DFT results

[MACE-MPA-0 (machine-learned potential)] CeCr2CSi2 [P4/mmm], neutral Cr-on-Si antisite, 24-atom cell, from the pure elements: formation energy = 1.62 eV